- triclinic SrBaB2O5 (P1): HSE06 calculated electronic band gap 5.91 eV
- HfZrNiS4 (Cm), +2% biaxial strain in the (001) plane, other dimensions held: HSE06 calculated electronic band gap 0.99 eV
- Sn4S3O3 (Cm): evGW0@r2SCAN calculated electronic band gap 1.76 eV
- monoclinic TlSbF4 (C2), (001) biaxial strain, ε = -2%: HISS calculated electronic band gap 5.87 eV
- chalcopyrite ZnGeP2 (I-42d): AM05 calculated electronic band gap 1.14 eV; vs experimental value: band gap 2.2 eV (chalcopyrite, 298 K)
- hexagonal RhAuO2 (P63/mmc): N12 calculated electronic band gap 0.50 eV
- CsAuZnSe2 (Cmme), +2.25% shear strain between [001] and [100]: AM05 calculated electronic band gap 1.75 eV
- InAl3P4 (P-4m2), at 0.5 GPa: HSE06 calculated electronic band gap 2.23 eV